DFT results

With r²SCAN, we obtain for GdIr2Ga2 (I4/mmm) (uniaxial [001] strain of -1%) a lowest ω_opt(Γ) (< 0 if imaginary) of 82.42 cm⁻¹.
Calculations on KHO (P21) with HSE06 yield a calculated band gap Eg of 5.60 eV.
Calculations on M-type LuTaO4 (uniaxial [001] strain of -1.5%) with r²SCAN yield a calculated direct gap Eg,dir of 4.743 eV.
Calculations on LaAu3B (Pm-3m) with BLYP yield a cell volume per atom of 20.8 Å3/atom.
Calculations on SrBiAgSe3 (Cmcm) with PBEsol yield a formation energy per atom of -0.85 eV/atom.
With PBEsol, we obtain for In2GaAl2N5 (R3m) (-1% uniaxial strain along [1-100]) a lowest ω_opt(Γ) (< 0 if imaginary) of 59.83 cm⁻¹.
Calculations on HfTiZr2N (Pmmm) with optPBE-vdW yield a cell volume per atom of 17.6 Å3/atom.
Calculations on RaCd2P2 (P-3m1) with AM05+SOC yield a hole conductivity effective mass (directional harmonic mean) of 0.130 m₀.